1. L12 Fe3Ge, Ag_Ge center, dopant: Ag, 12.5%: DFT (LDA) density of states within about 0.4 eV of the Fermi energy 0.750 states/eV per atom, spin polarisation near the Fermi level -49.44 %, net μ_spin per cell 53.95 μ_B, maximum atom-resolved spin moment 2.327 μ_B
2. TaIrSi (space group Pnma), Nb substituting for Ta, 1 in 8: DFT (r2SCAN) density of states within about 0.4 eV of the Fermi energy 0.275 states/eV per atom
3. Hf2AlN (space group R-3m), Vac_Hf[0] center, 28-atom simulation cell: DFT (r2SCAN) density of states within about 0.4 eV of the Fermi energy 0.309 states/eV per atom
4. Y5CS5 (space group P-1), C_i[0] center, 33-atom simulation cell: DFT (r2SCAN) density of states within about 0.4 eV of the Fermi energy 0.137 states/eV per atom
5. Ta2WRu9 (space group P4/mmm): GAM density of states within about 0.4 eV of the Fermi energy 1.105 states/eV per atom
6. Cu3SbSe4 (space group I-42m), Ga_Sb center, 1/4 substitution: DFT (PBEsol) density of states within about 0.4 eV of the Fermi energy 0.415 states/eV per atom
7. La4PdSeSO (space group P-1): DFT (PBEsol) density of states within about 0.4 eV of the Fermi energy 0.586 states/eV per atom, La4PdSeS2–La4PdSeO2 mixing energy (P2/m endmembers as reference) 46.43 meV/atom
8. ordered HfS0.75Se0.75Te0.5 (space group P1), Te_Se[0] center (site 2 of 3), 24-atom simulation cell: HSE06+D3(BJ) density of states within about 0.4 eV of the Fermi energy 0.129 states/eV per atom
9. SrRh6SbAs3 (space group P-6m2): DFT (PBEsol) density of states within about 0.4 eV of the Fermi energy 0.497 states/eV per atom
10. Pt3TeS2Se3 (space group P3m1), Vac_Se[0] center (site 3 of 3), 36-atom simulation cell: DFT (r2SCAN) density of states within about 0.4 eV of the Fermi energy 0.266 states/eV per atom
11. Zr3NbAl2C2 (space group P3m1), neutral Nb-on-Zr antisite (site 1 of 3), 32-atom cell: mBEEF density of states within about 0.4 eV of the Fermi energy 0.361 states/eV per atom
12. CuSbSe (space group P213), As_Sb center, 1/8 substitution: DFT (PBEsol) density of states within about 0.4 eV of the Fermi energy 0.450 states/eV per atom
13. Mo3Ir (space group Pm-3n), Au_Mo center, 1/24 substitution: HSEsol density of states within about 0.4 eV of the Fermi energy 0.704 states/eV per atom
14. MgZrAl (space group P-62m), Zn_Al center (next to 2 Al, 3 Mg and 6 Zr), 1/9 substitution: GAM density of states within about 0.4 eV of the Fermi energy 0.550 states/eV per atom
15. MoPt6Ni5 (space group Cmmm): DFT (PBEsol) density of states within about 0.4 eV of the Fermi energy 1.233 states/eV per atom, spin polarisation near the Fermi level -21.60 %, maximum atom-resolved spin moment 0.509 μ_B
16. Yb5Cu2Cd (space group Fmmm), Hf substituting for Yb (3-fold site), 1 in 20: DFT (PBEsol) (remark: doubtful) density of states within about 0.4 eV of the Fermi energy 4.843 states/eV per atom